{"compound": "Ti at the Σ19 (331)[1-10] symmetric tilt grain boundary in fcc Al", "system": "1.15 solutes per nm² of boundary", "method": "RPBE", "remark": "the same calculation in r2SCAN missed its lab check", "minimum segregation energy over all sites, relative to the most stable bulk Al site (negative if bound) [eV]": -0.05}